Crystal & Case & Theory & Remark & Arrhenius activation energy of molecular desorption (400 °C) [eV] & Log10 of the rate constant of molecular desorption in s⁻¹ (250 °C) & Log10 of the rate constant of molecular desorption in s⁻¹ (400 °C) & Log10 of the rate constant of molecular desorption in s⁻¹ (550 °C) \\
\hline
amorphous SiO2 with 4.1 OH per nm² & MoCl5 adsorbed on a full inhibitor layer of (tert-butyl)(dimethylamino)dimethylsilane (bound by SiMe2(tBu)(NMe2) + H* → SiC6H15* + C2H7N; 2.1 per nm²), less one molecule per cell,, 1.45 nm² cell & transition-state theory on optB88-vdW//r2SCAN+rVV10 & not checked against measurements; one patch of a glass that a learned potential made; the slab has a lower form; with estimated vibrations & 0.93 & 8.8 & 10.9 & 12.1 \\